CrRu$_{5}$Si$_{4}$ [P4/mmm, #123] by r²SCAN+rVV10 (remark: not the ground state) -> V/N 12.5 Å3/atom
Al2PAs [I-42d] by GFN1-xTB (tight binding) -> V/N 21.4 Å3/atom